PbZrO3 (space group Pbam), S substituting for O (site 5 of 5), 1 in 24 by HISS => computed largest spacing between adjacent energy levels near the Fermi level 3.832 eV, computed gap between the highest occupied and lowest unoccupied levels 3.832 eV
K₂SiF₂Br₂Cl₂ (space group Fmmm) by DD-RSH-CAM => computed bandgap 7.45 eV
IrPt (space group P4/nmm), (100) surface, 9.6 Å film by HISS+SOC => computed bandgap 0.00 eV
Hf₃Zr₃CN₅ (space group Pmm2), neutral V(N) (site 4 of 5), 24-atom cell, from the pure elements by HSE06 (remark: doubtful: it includes the strain energy of another functional's geometry) => energy of formation 3.41 eV
lanthanum titanium oxide La₄Ti₃O₁₂ (space group R3̄), Y(La) (6-fold site), 1 in 12 by r2SCAN (remark: doubtful: a label or description may not fit the structure that was computed) => average bond length at the dopant site (6 nearest neighbors) 2.335 Å
titanium sulfide Ti₃S (space group Cmcm), (1 1 0) face, 9.4 Å film by LDA => DOS within ~0.2 eV of E_F 0.903 states/eV per atom
HfSn₂S₃Se₃ (space group R3), two-dimensional structure, 1 layer by r²SCAN+D3(BJ) (remark: doubtful) => electron affinity χ 5.58 eV
tin chloride Sn₃Cl₈ (space group P2₁/c) by BEEF-vdW => computed bandgap 1.97 eV
intermetallic BaPtPd₂Ga₄ (space group R3̄m), In(Ga) (13-fold site), 1 in 16 by r²SCAN+SOC => DOS within ~0.4 eV of E_F 0.354 states/eV per atom
intermetallic PtAu (space group P4/nmm) by r²SCAN+D3(BJ)-ATM => DOS within ~0.4 eV of E_F 0.797 states/eV per atom
intermetallic PdCuZnAl (space group P4mm), neutral Al(Pd), 32-atom cell by optB88-vdW => DOS within ~0.4 eV of E_F 0.264 states/eV per atom
BaZnCl4 (space group Pbcn), neutral Cl vacancy (site 1 of 2), 24-atom cell by HSE06 => computed largest spacing between adjacent energy levels near the Fermi level 3.070 eV, computed gap between the highest occupied and lowest unoccupied levels 1.600 eV, total magnetic moment per cell 1 μB, maximum local spin moment 0.225 μB
Al₄NP₃ (space group R3m), (112̄0) face, 3.7 Å film by PBEsol => computed bandgap 2.25 eV
intermetallic CaYPd₆ (space group P6̄m2) by optB88-vdW => DOS within ~0.4 eV of E_F 0.744 states/eV per atom
Pd4BiAs3 (space group Imm2), (010) surface, 12.0 Å film by r²SCAN+SOC (remark: doubtful: it includes the strain energy of another functional's geometry) => γ_surf 1.05 J m⁻²
intermetallic BaGa (space group P6₃/mmc), neutral V(Ga), 24-atom cell by SCAN (remark: doubtful) => DOS within ~0.4 eV of E_F 0.774 states/eV per atom
intermetallic Zr₆VGa₂, (101̄0)-oriented film, about 13 Å thick (on the ordered crystal's own axes) by HSE06 => WF 3.57 eV
Ga4Al4P7As (space group R3m), Si substituting for Al (site 4 of 4), 1 in 12 by CAM-B3LYP (remark: doubtful) => total magnetic moment per cell 0.500 μB, maximum local spin moment 0.043 μB
Ca5MgS6 (space group C2/m), (010) surface, 5.9 Å film by r2SCAN => IP 4.12 eV
La2PdZnAs2O2 (space group P-4m2), Se substituting for As, 1 in 8 by r2SCAN => ΔE_sub -1.01 eV
BaZrIr (space group P4/nmm), neutral Ir-on-Zr antisite, 24-atom cell by PBEsol => DOS within ~0.4 eV of E_F 0.871 states/eV per atom
V11Ru (space group Immm), (001) surface, 12.5 Å film by PBEsol => γ_surf 2.92 J m⁻²
Ag₁₀Zn₂AsP (space group I4/mmm) by PET-OMat-S (machine-learned potential) => cell volume per atom 18.4 A^3/atom
intermetallic Ag₅Al₂ (space group I4/mmm), (1 1 0) face, 10.8 Å film by r²SCAN+D3(BJ)-ATM => DOS within ~0.2 eV of E_F 0.330 states/eV per atom